Simulation summary

Crystal  Space group  Functional  Bulk modulus [GPa]
TlCuF₃  I4/mcm, tetragonal  r2SCAN  54
FeCr(PO₄)₂  C2/m, monoclinic  r2SCAN+U  121
GaCrSiO5  Pnma  r2SCAN  165
fluorite-type AuIn₂  -  r2SCAN  68
Zn₃BeSe₄  P-43m, cubic  r2SCAN+rVV10  71
CsOH·3H₂O  P2₁/c, monoclinic  r2SCAN+rVV10  21
Nb₂VC₂  C2/m, monoclinic  r2SCAN  235
ScReIr6  Fm-3m  r2SCAN  333